Computed values

r2SCAN predicts that the (10-10) facet of lead selenide PbSe (P63/mmc, hexagonal) (10.9 Å thick film) has an electron affinity of 4.20 eV. In experiments on PbSe (Fm-3m), the electron affinity is 4.2 eV.